DFT results

DFT-HSE06 run on palladium platinum boride PdPtB (Pmn2₁, orthorhombic), m/n superlattice, m = 1, n = 1 finished: mean atomic volume = 12.8 Å³ per atom